Calculated properties

At the DFT (r2SCAN) level, NaAgIrCl6 (P-31c, No. 163) shows a calculated full band gap of the gapped spin channel of 2.15 eV.

According to r2SCAN+rVV10, Cs2ScGaS4 (Fddd, No. 70) has a conduction-band effective mass of 0.61 m_e.